DFT results

Q: What does r2SCAN give for a free-standing (111) nanofilm (thickness 0.92 nm) of Co1 Si2 in Fm$\bar{3}$m ([1$\bar{2}$1] transport at 300 K, 9 atomic layers, two Si-terminated surfaces with an as-cut outer Si–Co interlayer distance of 0.77 Å) (remark: not checked against measurements)?
A: The ballistic conductance per unit width G/W is 11.8 G₀/nm, the ballistic conductance normalised to cross-sectional area is 0.992 ×10¹⁵ S/m², the bulk-normalized ballistic conductance per area is 1.22 and the (σ/τ)/(σ/τ)_bulk at equal constant τ is 0.778.